Calculated properties

Q: What does RPBE on r2SCAN geometries give for one impact of a neutral 25 eV Ar atom on single-layer WSe2 nanosheet (impacting along the normal, in-plane distances 0.51 Å from the uppermost Se and 1.48 Å from W 1.7 Å below the top, at 0 K, when the force on the projectile peaks) (remark: not checked against measurements; one trajectory, not a mean)?
A: The potential energy referenced to the undisturbed surface and a distant projectile is 16.31 eV.

Q: What does HSE06 give for Pt at an interstitial site (Pt_i) in cubic O3SrTi (remark: a lower state may be missing; a further charge may be stable; a charge may not be stable; this method missed its lab check)?
A: The maximum stable charge state is 4 e.

Task: estimate the LC-ωPBE-D3(BJ)/SMD//B3LYP-D4 with no outer waters result for the aqueous conversion of [Ag(C2H3O2)(OH)]⁻ (linear, singlet, ligand bound by 1 carboxyl O) to [Ag(C2H3O2)(OH)(H2O)]⁻ (T-shaped, singlet, ligand bound by 1 carboxyl O) (balanced by liquid water; ligand, in any protonation state: acetate) (remark: not checked against measurements).
Answer: Gibbs energy change under standard-state conditions at 25 °C 26.7 kJ mol⁻¹

Task: estimate the r2SCAN with HSE06 band edges result for a Pt substitutional on La (PtLa) in rhombohedral AlLaO3 (space group R-3c, No. 167) (remark: such peaks were too low in GaN).
Answer: luminescence band maximum for radiative capture of an electron by the defect with charge 0 1.52 eV

Task: estimate the PBEsol on HSE06 geometries result for the Al–Al complex (AlB–AlB) in h-BN (at the measured lattice, charge +1, spin 1/2, about C2 symmetry, nucleus: B with 3 N at 1.41 to 1.43 Å, 1.41 Å from the atom with the most spin).
Answer: ¹¹B Fermi contact term A_iso -15.2 MHz, ¹¹B anisotropic hyperfine constant b (A∥ = a + 2b) 2.49 MHz, nuclear quadrupole coupling constant of ¹¹B 3.62 MHz and atomic spin population (Voronoi partitioning) 0.004 electrons

Q: What does PBEsol on HSE06 geometries give for the In–In complex (InSn–InSn) in cassiterite (O2Sn) (charge 0, spin 1, about Cs symmetry, nucleus: In with 6 O at 2.07 to 2.30 Å, part of the defect, 2.25 Å from the atom with the most spin) (remark: not a gapped ground state in this method; the isotropic part lacks core polarization)?
A: The isotropic part of the ¹¹⁵In hyperfine interaction is -55.1 MHz and the ¹¹⁵In anisotropic HF coupling A_aniso (A∥ = A_iso + 2A_aniso) is -0.76 MHz.

Q: What does detailed balance with unit sticking on optB88-vdW//rev-vdW-DF2 give for NiI2 adspecies on the Al termination of Ni2Al3(10-11) (remark: the same calculation in rev-vdW-DF2 missed its lab check on binding energies)?
A: The log10 k_des (s⁻¹) at 200 °C is -41.6, the log10 k_des (s⁻¹) at 300 °C is -31.4 and the log10 k_des (s⁻¹) at 400 °C is -24.2.

Q: What does HISS give for La on Si's site near the interface of SiO2 on Si(001) (model 3) (2.0 Å into the amorphous SiO2 from interface 2, at a site bonded to 4 O) (remark: one site in one model; shallow levels aren't counted)?
A: The q for all E_F within the Si band gap is -1 e.

Q: What does r2SCAN give for nitrogen vacancy near the Si3N4/Si(111) interface (3.2 Å into a-Si3N4 from interface 1, 3 Si neighbors, E_F = E_VBM(Si), N2 molecule reference) (remark: one site in one model; not checked against measurements)?
A: The formation energy for a defect charge of +1 is 4.79 eV, the formation energy for a defect charge of 0 is 4.84 eV and the formation energy for a defect charge of -1 is 5.51 eV.

Q: What does RPBE//rev-vdW-DF2 give for CoCl2 on Co/Si-terminated CoSi(100) in the presence of preadsorbed iodine (5.1 × 10¹⁴ atoms/cm²) (simulation cell of 1.17 nm² in the surface plane) (remark: the same calculation in rev-vdW-DF2 missed its lab check on clean surfaces; the layer rearranges into a higher form than its reference, and a lower one may exist; the search may have missed a lower arrangement of the layer)?
A: The adsorbate binding energy (negative = attractive) is -0.23 eV and the ΔΔE_ads vs. clean surface (positive = weaker binding) is 2.38 eV.

Q: What does r2SCAN+rVV10 give for a neutral O atom on C's site in H-capped 4H-SiC(11-20) (periodic cell with a 1.07 nm² cross section) (remark: the dopant has lost some of that site's bonds)?
A: The change in the cell's outward dipole (with O in the third atomic layer, from the slab with O in the fifth atomic layer) is 0.10 e Å.

Task: estimate the optB88-vdW//rev-vdW-DF2 result for the reaction Ni(CH2CHCH2)Cp(g) + 3 SiH3N(CH3)2(g) → NiSi2(s) + CpH(g) + SiH3CH2CHCH2(g) + 3 HN(CH3)2(g) + H2(g) (remark: this method missed its lab check, putting depositions too far uphill).
Answer: electronic energy change of the reaction, ΔE -1.03 eV, Gibbs reaction energy at 200 °C, all gases at 1 bar each -2.01 eV, Gibbs reaction energy at 300 °C, all gases at 1 bar each -2.26 eV and Gibbs reaction energy at 400 °C, all gases at 1 bar each -2.50 eV